monoclinic ZrO2 (space group P21/c), complex formed by Ga replacing Zr and a missing O atom (Ga_Zr–v_O), charge -2, spin 1/2, on the O site with 3 Zr at a mean 2.09 Å, about C1 symmetry, nucleus: Zr with 7 O at 2.09 to 2.27 Å, 3.36 Å from the atom with the most spin
functional: DD-PBE0 on HSE06 geometries
local spin population from Voronoi analysis: 0.086 electrons

diamond cubic Si (space group Fd-3m), N on Si's site next to S on Si's site, charge 0, spin 1/2, about C3v symmetry, nucleus: Si with 1 S at 2.31 Å and 3 Si at 2.33 to 2.35 Å, with the most spin, mean of 3 alike
functional: PBEsol on HSE06 geometries
remark: the cell is far too small for this state; sensitive to the k-mesh
local spin population from Voronoi analysis: 0.051 electrons

4H-SiC (space group P63mc), complex formed by Ga replacing Si and a missing C atom (Ga_Si–v_C), 4H polytype, charge 0, spin 1/2, on the hexagonal site of Si and the quasi-cubic site of C, about Cs symmetry, nucleus: Si with 3 C at 1.87 to 1.91 Å, 3.19 Å from the atom with the most spin, mean of 2 alike
functional: hybrid DFT (HSE06)
local spin population from Voronoi analysis: 0.104 electrons
s-orbital spin population in the atom's PAW sphere: 0.010 electrons
spin-up minus spin-down p occupation in the atom's PAW sphere: 0.024 electrons
d-orbital spin population in the atom's PAW sphere: 0.009 electrons

α-quartz SiO2, complex formed by F replacing O and Hf replacing Si (F_O–Hf_Si), charge 0, spin 1/2, about C1 symmetry, nucleus: Hf with 3 O at 1.91 to 1.92 Å and 1 F at 1.99 Å, part of the defect, 2.94 Å from the atom with the most spin
functional: hybrid DFT (HSE06)
remark: this charge is never the stable one
local spin population from Voronoi analysis: 0.149 electrons
s-orbital spin population in the atom's PAW sphere: 0.004 electrons
spin-up minus spin-down p occupation in the atom's PAW sphere: 0.010 electrons
d-orbital spin population in the atom's PAW sphere: 0.046 electrons